formula & system & theory & remark & result \\
\hline
Σ5 (310)[001] symmetric tilt coincidence-site-lattice boundary in CsCl-type NiAl with Sn occupying the Ni site & segregation site: most compressed Ni, boundary area per solute atom = 0.78 nm² & r2SCAN meta-GGA & not checked against measurements; the solute relaxes over 1 Å off that site & ΔE_seg from a substitutional site in bulk NiAl (negative = attractive) -0.87 eV \\
P_Ni substitutional defect at the coincidence-site interface of NiAl(110) and cubic (3C) SiC(111) with Si termination & solute on an Ni site, 1.2 Å from the interface, 1.16 nm²/solute, 10:14 matched surface cells, rotated 10.9°, SiC strained by 1.4%/-0.6% & r2SCAN meta-GGA & not checked against measurements; an idealized interface, with no sites tried inside the SiC & ΔE_seg from a substitutional site in bulk NiAl (negative = attractive) -1.46 eV \\
Ni replacing Al at the coincidence heterointerface of NiAl(110) and the Ta-terminated (0001) face of WC-prototype TaN & interface supercell with 13:20 surface cells, twist 16.1°, TaN strain components 1.5% and -0.6%, 1 antisite atom per 1.51 nm² & GGA-PBEsol & not checked against measurements; an idealized interface, with no sites tried inside the TaN & energy of the solute at its most stable segregation site minus that on a substitutional site in bulk NiAl -0.86 eV \\
manganese substituted for aluminum at the coincidence interface of NiAl(110) and oxygen-terminated alpha-quartz SiO2(0001) & substituting on the most open Al site, one solute atom per 1.74 nm², matched at 15:8 surface cells, rotated by 30°, SiO2 strained by 2.9% and 0.8% & r2SCAN meta-GGA & not checked against measurements; an idealized interface, with no sites tried inside the SiO2; the partner has distorted & ΔE_seg from a substitutional site in bulk NiAl (negative = attractive) -0.01 eV \\
P-for-Al substitution at the coincidence-type interphase boundary between (110)-oriented NiAl and (0001)-oriented Ru & area per solute 0.93 nm², surface cell ratio 8:15, relative rotation 30°, residual Ru strain -0.2% / -2.2% & GGA-PBEsol & not checked against measurements; an idealized interface, with no sites tried inside the Ru & energy of the solute at its most stable segregation site minus that on a substitutional site in bulk NiAl -0.58 eV \\
S substituting for Al at the metastable form of the coincidence interface of NiAl(110) with N-terminated wurtzite AlN(000-1) & solute on an Al site, 1.5 Å from the interface, 0.93 nm²/solute, 8:11 matched surface cells, rotated 12.4°, AlN strained by 3.7%/-2.7% & r2SCAN meta-GGA & not checked against measurements; an idealized interface, with no sites tried inside the AlN; the clean interface may be only metastable & ΔE_seg from a substitutional site in bulk NiAl (negative = attractive) -2.07 eV \\
P substituting for Al at the coincidence interface of NiAl(110) with bcc Ta(110) & area per solute 0.70 nm², surface cell ratio 2:3, relative rotation 0°, residual Ta strain 0.1% / 0.1% & RPBE & not checked against measurements; an idealized interface, with no sites tried inside the Ta & energy of the solute at its most stable segregation site minus that on a substitutional site in bulk NiAl -0.66 eV \\